DFT results

## Cd3Ge2HgP8Si2 (P-4)
G0W0 with spin-orbit coupling results
theoretical electronic band gap: 1.98 eV

## Bi3S6Sb (R-3m)
HSE06 with spin-orbit coupling results
theoretical electronic band gap: 0.42 eV

## HfMo2O8 (P-31c)
r²SCAN+U results
theoretical electronic band gap: 3.76 eV

## BaBeO2 (Fmmm)
hybrid DFT (HSE06) results
theoretical electronic band gap: 4.51 eV

## MgTi3C2N2 (R-3m)
DFT (r2SCAN) results
theoretical electronic band gap: 0.00 eV

## Ag2S3Ti (Cmce)
evGW0 results
theoretical electronic band gap: 1.06 eV

## NaLa23V7O44(PO4) (P1)
hybrid DFT (HSE06) results
theoretical electronic band gap: 2.54 eV

## O48Sn15TeTi8 (Cmm2)
hybrid DFT (HSE06) results
theoretical electronic band gap: 2.37 eV